Computed values

Ga₃SbN₄ (space group Cm)
functional: MACE-MPA-0 (machine-learned potential)
remark: doubtful: the cell is unstable against strain in DFT
shear modulus (Hill average): 40.76 GPa
Young's modulus (Hill average): 108.3 GPa
Poisson's ratio (Hill average): 0.328
longitudinal speed of sound in a polycrystal: 5.163 km/s
transverse speed of sound in a polycrystal: 2.612 km/s
elastic Debye temperature: 366.6 K

BaNi2As2 (space group C2/m)
functional: DFT (PBE)
density of states within about 0.2 eV of the Fermi level: 0.721 states/eV per atom

ordered Hf₁.₅Zr₀.₅N (space group Imma)
functional: DFT (PBEsol)
calculated band gap: 0.0 eV

ordered Hf₀.₆Zr₀.₄N (space group R3̄m)
functional: revPBE
remark: doubtful: it includes the strain energy of another functional's geometry
formation energy: -1.6 eV/atom